First-principles data

Formula & Space group & Case & Functional & Remark & Result \\
\hline
Mo at the Σ5 (310)[001] symmetric tilt grain boundary in fcc Ir & - & one solute atom per 0.94 nm² & RPBE & the same calculation in r2SCAN missed its lab check & segregation energy from a substitutional site in bulk Ir (negative if bound) (most stable site) -0.26 eV \\
LaTe₂ & #28 & geometry optimized at the r²SCAN level, axis convention b < a < c & r2SCAN+SOC & without dispersion, so weakly bound layers or chains may lie too far apart; its Fermi surface is small, so slight doping could change this greatly & mean Fermi velocity 3.96 ×10⁵ m/s \\
gas-phase dissociative electron attachment e⁻ + ZnH(OMe) → ZnH + OCH3⁻ & - & - & PBE0-D3(BJ)//ωB97X-D3(BJ) & not checked against measurements & thermochemical threshold energy at 0 K 2.09 eV \\
monoclinic HfO₂ & #14 & Hᵢ–Mg_Hf, charge 0, spin 1/2, about C1 symmetry, nucleus: Hf with 7 O at 2.04 to 2.27 Å, 2.1 Å from the atom with the most spin & DD-PBE0 on HSE06 geometries & this charge is never the stable one; the isotropic part lacks core polarization & isotropic ¹⁷⁷Hf hyperfine coupling a -17.4 MHz; axial ¹⁷⁷Hf hyperfine coupling b (A∥ = a + 2b) -0.63 MHz \\
splitting of a free SnCl₂I₂ molecule into neutral SnCl₂I and I fragments & - & - & B2GP-PLYP-D3(BJ)//ωB97X-D3(BJ) & not checked against measurements & bond dissociation energy at 0 K 2.38 eV \\
wurtzite Al0.67Sc0.33N with Gd on 2.08% of the cation sites & - & stress-free, one quasi-random Al31Sc16GdN48 cell, uniform polarization reversal through the layered hexagonal structure & GGA-PBEsol & not checked against measurements & switching barrier 61.0 meV per formula unit; energy of the reversed state relative to the start, with the dopants left in place 5.4 meV per formula unit \\
gaseous RhOCl & - & name: chlorooxorhodium & r2SCAN-D4//ωB97X-D3(BJ) & not checked against measurements & vertical ionization energy 9.81 eV; vertical electron affinity 2.38 eV; adiabatic electron affinity 2.78 eV; anion vertical detachment energy 3.07 eV \\
β-Ga₂O₃ & #12 & Te_O, O site with Ga coordination number 3 and average bond distance 1.91 Å, supercell moment 0 μB for charge +4, 1 μB for charge +3 & DD-r2SCAN & the same atoms are lower as another defect; a lower electronic state was found; one charge is never the lowest (negative U); an unsure charge correction; such values missed their lab check & relaxation energy (charge +4, from the geometry of charge +3) 2.11 eV \\
hydroxylated anatase TiO₂(001) at a terminal OH coverage of 4.7 nm⁻² & - & C atom (in C6H6N; bonded to N and 2 C) of the adsorbed product of the step OH* + aniline → NHPh* + H2O, at a coverage of 0.78/nm² & PBEsol ΔSCF on r2SCAN+rVV10 geometries & the real surface's full reconstruction is left out; the product may have lower forms & core-level C 1s binding energy (from the vacuum level of the adsorbate-free surface, calibrated to one measured line) 290.73 eV \\
the reaction CH3NCHC(CH2)O* → CH3NCC(CH2)O* + H* on Ni-terminated δ-Ni2Si(100) (axes b < a < c) & - & - & harmonic transition-state theory on r2SCAN+rVV10//rev-vdW-DF2 & the same calculation in rev-vdW-DF2 missed its lab check on barriers & log10 of the forward rate constant in s⁻¹ (200 °C) 4.6; log10 of the forward rate constant in s⁻¹ (300 °C) 6.2; log10 of the forward rate constant in s⁻¹ (400 °C) 7.3; log10 of the backward rate constant in s⁻¹ (300 °C, per site at unit coverages) 10.5 \\
beta-N₄Si₃ & #176 & K_Si & r2SCAN with HSE06 band edges + a polaron self-interaction correction & an unsure finite-size correction; such peaks were too low in GaN & emission peak if radiative (electron capture at charge -2) 1.85 eV \\
N(CH3)2 adsorbed on Si-terminated tetragonal MoSi2(112) precovered with 14.5 Si per nm² & - & 1.65 nm² cell & r2SCAN+rVV10//rev-vdW-DF2 & the same calculation in rev-vdW-DF2 missed its lab check on clean surfaces; the surface itself rearranges; the search may have missed a lower arrangement of the layer; the clean surface's cell may differ in width & change in adsorption energy from the clean surface (positive if weaker) -0.09 eV \\
amorphous InGaZnO4 of low density (5.53 g/cm³) & - & O atom (of a hydroxyl; neighbours Ga at 1.92 Å (which has 4 O), Ga at 1.92 Å (4 O); H at 0.983 Å; 0.98 Å from the defect) at interstitial H (charge -1; as a hydroxyl; nearest metals Ga at 2.3 Å, Ga at 2.4 Å, Ga at 3.0 Å, Ga at 3.0 Å and Ga at 3.1 Å) & r2SCAN ΔSCF & a learned potential made the glass; metals trap two of the electrons, and in HSE06 such forms are almost never as stable as charge +1; includes a lasting rearrangement of the glass; without the cell's charged background, about 0.2 eV higher per unit of positive charge & core-level O 1s binding-energy shift (relative to its element's mean in the defect-free film) 1.92 eV \\
B3 AlSb & - & In_Al, charge q = 0, n_def = 1×10²⁰ cm⁻³ & r2SCAN + T-matrix and Boltzmann transport & this method missed its lab check & mean phonon-defect scattering rate (0.5 THz) 0.045 ns⁻¹; mean phonon-defect scattering rate (1 THz) 1.8 ns⁻¹; mean phonon-defect scattering rate (1.5 THz) 88 ns⁻¹; mean phonon-defect scattering rate (2 THz) 46 ns⁻¹; mean phonon-defect scattering rate (3 THz) 27 ns⁻¹ \\
bare p(2x2) Si(100) slab with buckled Si–Si dimers & - & band of the Si-N stretch of N bonded to two C and Si (mixed with the motion of the slab's own bonds; symmetric N-C stretch of CH3 bonded to N; one mode per cell) at the reacting site after the step SiMe3(NMe2) → SiMe3* + NMe2*, cell covering 1.2 square nanometres & r2SCAN+rVV10 & the product may have lower forms & mean length of the stretching bonds 1.728 Å; Cartesian force constant between the bond's two atoms (along the bond) 20.5 eV/Å²; share of the named motion in the band 51 % \\
elementary step CH₃C(CH₂)N* + * → CH₃C(CH)N* + H* on Mo(321) & - & - & RPBE//rev-vdW-DF2 & - & activation barrier from the adsorbed reactant 0.46 eV \\